Simulation summary

trigonal Ni-Au-Ag-In compound NiAuAgIn2 in P3m1, no. 156 was studied in HSE06, where its minimum optical phonon frequency ω_min at the Γ point (imaginary modes negative) equals 56.55 cm-1.
tetragonal silicon(IV) sulfide (biaxial ε∥ = +1.6%, (001) plane) was studied in r2SCAN, where its minimum optical phonon frequency ω_min at the Γ point (imaginary modes negative) equals 122.5 cm-1, its isotropic average of the lattice thermal conductivity tensor at room temperature equals 15.03 W/mK, its lattice thermal conductivity perpendicular to the c axis at room temperature equals 13.97 W/mK, its c-axis component of the lattice thermal conductivity tensor at room temperature equals 17.15 W/mK and its lattice thermal conductivity (κxx + κyy + κzz)/3 at room temperature with one isotope per element equals 15.30 W/mK.
Ga3NPAs in P3m1 was studied in r2SCAN, where its formation energy from the elements equals -0.3 eV/atom.
Within PBEsol, monoclinic Sr2ZnPbS4 (strontium zinc lead sulfide) in P2/m, no. 10 is found to have a vt (polycrystal) of 2.174 km s⁻¹ and an elastic Debye temperature θD of 250.5 K.
Within PBEsol+D3(BJ), full-Heusler Ba2AuSb (remark: without LO-TO splitting) is found to have a maximum zone-center phonon frequency (no LO-TO splitting) of 113 cm-1.
Within rMS-RPBEl, tetragonal AsSbOS2 in P4/nmm, no. 129 (remark: doubtful: it includes the strain energy of another functional's geometry) is found to have a formation energy from the elements of -0.2 eV/atom.
Hf5VPd4 in Cmmm was studied in BLYP (remark: doubtful: it includes the strain energy of another functional's geometry), where its formation energy from the elements equals -0.4 eV/atom.
monoclinic Sc2InN3 (scandium indium nitride) in C2/c, no. 15 was studied in PBEsol, where its mean atomic volume equals 12 Å³/atom.
SnSi5C6 in P3m1 was studied in PBEsol, where its compression modulus equals 201 GPa.
Sr2CoIrIn4 in Amm2 was studied in LDA, where its formation energy from the elements equals -0.3 eV/atom.
Within GAM, trigonal Zn2SeTe in P3m1, no. 156 is found to have a C13 of 18.99 GPa, a C33 of 83.86 GPa, a C44 of 19.18 GPa, a ν (Hill average) of 0.263, a longitudinal sound velocity vl (polycrystalline) of 3.727 km s⁻¹ and a vt (polycrystal) of 2.114 km s⁻¹.
tetragonal Na2HgO2 (sodium mercury oxide) in I4/mmm, no. 139 (-1% uniaxial strain parallel to [100]) was studied in PBEsol, where its calculated minimum direct band gap equals 1.759 eV.
Within r²SCAN+rVV10, trigonal ZrWS2Te2 in P3m1, no. 156 is found to have a mean atomic volume of 24 Å³/atom.
Within r²SCAN+rVV10, CoAsO4 in C2/m (+2.4% biaxial strain in the (100) plane, other dimensions held) is found to have a calculated minimum direct band gap of 1.851 eV.
rhombohedral PtN2O2 in R-3m, no. 166 (biaxial ε∥ = +4.5%, (0001) plane) was studied in PBEsol0, where its calculated band gap equals 3.4 eV.
Within MS1, cubic Fr2KYI6 (francium potassium yttrium iodide) in Fm-3m, no. 225 (remark: doubtful) is found to have a mh* (harmonic average over directions) of 1.472 m_0.
trigonal ZrTi2Pt3Si3 (zirconium titanium platinum silicide) in P3m1, no. 156 (biaxial ε∥ = -2%, (0001) plane) was studied in HSE06, where its calculated band gap equals 1.7 eV.
Within HSE06, tetragonal Pt2SSe in P-4m2, no. 115 (ε = -3% along [110], all other strain components zero) (remark: without LO-TO splitting) is found to have a maximum zone-center phonon frequency (no LO-TO splitting) of 455 cm-1.
tetragonal Li-Mg-Zn-Bi compound Li2MgZnBi2 in P-4m2, no. 115 (lattice fixed to that of Li2MgZnSb2) was studied in LC-ωPBE, where its calculated band gap equals 4.6 eV.
tetragonal Al5P2AsN2 in I-4m2, no. 119 (at 6 GPa) was studied in PBEsol (remark: without LO-TO splitting), where its maximum zone-center phonon frequency (no LO-TO splitting) equals 661 cm-1.
orthorhombic Ca2ZnO3 (calcium zinc oxide) in Immm, no. 71 was studied in MACE-MPA-0 (machine-learned potential), where its G_VRH equals 41.29 GPa, its Young's modulus (Voigt–Reuss–Hill average) equals 110.9 GPa, its ν (Hill average) equals 0.342, its longitudinal sound velocity vl (polycrystalline) equals 6.404 km s⁻¹, its vt (polycrystal) equals 3.136 km s⁻¹ and its elastic Debye temperature θD equals 448.8 K.
Within HSE06, Ca3SiO in Imma (+1% biaxial strain in the (001) plane) is found to have a maximum first-shell Ca–neighbour separation r_max of 2.385 Å and an ε⊥ (normal to the (001) plane) of -0.439 %.
hexagonal gadolinium sesquioxide in P-3m1, no. 164 (shear strain of +2.25% between the [1-100] and [0001] directions) was studied in PBEsol, where its minimum optical phonon frequency ω_min at the Γ point (imaginary modes negative) equals 102.9 cm-1.
monoclinic AlIn3N2PAs in Pm, no. 6 was studied in PBEsol, where its calculated band gap equals 0.0 eV.